Simulation summary

We ran r2SCAN+U ΔSCF, scaled to measurement on rhombohedral Ca2Lu2O5 (R-3m, no. 166) and found that its energy of Eu²⁺'s lowest 4f-5d absorption is 2.08 eV and its energy of Eu²⁺'s 5d-4f emission is 1.54 eV. We ran r2SCAN+U ΔSCF, scaled to measurement on SrLu2O2F4 (P-3m1) and found that its energy of Eu²⁺'s lowest 4f-5d absorption is 2.95 eV.